| Formula | Functional | Remark | ΔE_rxn (species adsorbed separately) [eV] |
|---|---|---|---|
| BH₂* → BH* + H* on Rh(100) | r²SCAN+rVV10//rev-vdW-DF2 | not checked against measurements | -0.21 |